Calculated properties

VSn₂S₆, 2D sheet by DFT (PBEsol) (remark: doubtful) → lattice constant a 3.480 Å, lattice constant b 18.84 Å, mean distance to the nearest neighbour 2.435 Å, height between the outermost atoms 3.042 Å, shortest distance from S to its first shell of neighbours 2.330 Å, longest distance from S to its first shell of neighbours 2.611 Å
PdCd₃ (Pm3̄m, cubic), ε_[001] = -1.5%, uniaxial by PW91 → density of states within about 0.2 eV of the Fermi level 0.315 states/eV per atom, mean Fermi velocity 11.74 10⁵ m/s, energy relative to the unstrained cell 0.597 meV/atom, uniaxial stress, positive in tension -0.567 GPa
SnGe₃SSe₃ (Pmm2, orthorhombic), P = 8 GPa by PET-OMat-S (machine-learned potential) → volume 20.9 Å³ per atom
Hf₂CN (R3̄m, rhombohedral), ε_biax = +1% in the (0001) plane by MACE-MPA-0 (machine-learned potential) → volume 12.1 Å³ per atom
MgZn5S4Te2 (P3m1), +1.5% biaxial strain in the (0001) plane by DFT (PBEsol) → calculated smallest direct gap 0.240 eV
gamma-CuI (F-43m), -0.75% biaxial strain in the (111) plane by r2SCAN meta-GGA → calculated band gap 1.64 eV [experimental value: unstrained CuI (sphalerite, F-43m): band gap = 2.95 eV (298 K, direct)]
CuPt-ordered InGaP₂ (R3m, rhombohedral), ε_[0001] = +1.5%, uniaxial by PW91 → volume 23.9 Å³ per atom
NaNCO (R3m, rhombohedral) by GW (G0W0 from PBEsol) → calculated band gap 7.63 eV
CoPt (Pm3̄m, cubic), P = 4 GPa by DFT-LDA → net moment 1.06 μB per atom [experimental value: CoPt (tetragonal, P4/mmm) at ambient pressure: saturation moment per atom = 1.18 μB]
SiSnGe2O8 (Cmmm) by SevenNet-0 (machine-learned potential) (remark: without LO-TO splitting) → top optical phonon 809 cm⁻¹
EuRu₂CGe (Cmcm, orthorhombic) by PBE+U → largest spin moment on one atom 6.650 μB
NbTa (Pm-3m) by rSCAN → volume 18.1 Å³ per atom
Ga₂Al₂PAs₃ (P4̄m2, tetragonal) by GFN1-xTB (tight binding) → volume 22.6 Å³ per atom
ilmenite-type ZnSnO₃ (R3̄, rhombohedral), +3% (0001) biaxial strain, out-of-plane dimension fixed by DFT-LDA (remark: doubtful) → hole mass (harmonic mean over directions) 2.722 m_e
BaCaTi₂O₆ (Fm3̄m, cubic) by rigid-ion Morse (force field) → volume 12.2 Å³ per atom
Li₃AsO₄ (Pmn2₁, orthorhombic) by HSE06@PBE → calculated smallest direct gap 6.179 eV
WMo2ReS8 (Pmm2) by GFN1-xTB (tight binding) (remark: doubtful: it relaxed to a cell whose proportions differ from the given one's by over 8%) → bulk modulus 54 GPa
Fe2OF3 (Cmcm), +1% biaxial strain in the (001) plane, other dimensions held by LDA+U (remark: not the ground state; doubtful) → density of states within about 0.4 eV of the Fermi level 0.325 states/eV per atom, spin polarisation near the Fermi level -100 %
CdHgSbF (P6̄m2, hexagonal) by PBE+D3(BJ) → energy of formation -0.55 eV per atom
In₂PAs (P4̄m2, tetragonal), +2.25% shear deformation between [001] and [100] by HSE06 hybrid DFT (remark: doubtful: the step to a band edge, which was taken from another method's bands, may not hold here) → calculated band gap 0.62 eV
La₁₁Ni₄In₉ (Cmmm, orthorhombic), +3.38% shear deformation between [001] and [010] by DFT (PBEsol) → calculated band gap 0.00 eV
Cd₇ZnS₈ (P3m1, trigonal), ε_biax = -0.8% in the (112̄0) plane by DFT (PBEsol) → volume 23.8 Å³ per atom
La₂BiAlO₆ (P4/mmm, tetragonal) by DFT (PBEsol) → energy of formation -2.38 eV per atom
BaSrHf₂O₆ (P4/mmm, tetragonal), ε_biax = -1.5% in the (110) plane by HSE06@PBE → calculated smallest direct gap 5.593 eV
TiW (R3, rhombohedral) by DFT (PBEsol) → density of states within about 0.2 eV of the Fermi level 0.945 states/eV per atom
SrZrB4C4 (P4/m) by DFT (PBEsol) → energy of formation -0.30 eV per atom
Pb₃SnHf₂O₉ (P4/mmm, tetragonal) by AM05 (remark: doubtful) → mean electron mass 0.28 electron masses
Sn₃S₂Se₄ (C2/m, monoclinic), C2/m ordered phase, 33% dissimilar pairs by PET-OMat-S+D3(BJ) (machine-learned potential) → energy of formation -0.43 eV per atom
InGaS₂ (P6̄m2, hexagonal), ε_[0001] = -3.6%, uniaxial by PET-OMAD-S+D3(BJ) (machine-learned potential) → energy relative to the unstrained cell 4.753 meV/atom, uniaxial stress, positive in tension -2.030 GPa
Tl₂Te₅ (I4/m, tetragonal) by DFT (PBEsol) (remark: doubtful) → elastic constant C44 5.18 GPa, Poisson's ratio (Hill average) 0.269, longitudinal speed of sound in a polycrystal 2.091 km/s, transverse speed of sound in a polycrystal 1.175 km/s, elastic Debye temperature 120.7 K
Ni₃Ag₂CuSn₂ (Pmm2, orthorhombic) by r2SCAN meta-GGA → density of states within about 0.2 eV of the Fermi level 0.492 states/eV per atom
cubic Laves phase CaAl₂ by DFT (PBEsol) (remark: doubtful) → density of states within about 0.2 eV of the Fermi level 0.509 states/eV per atom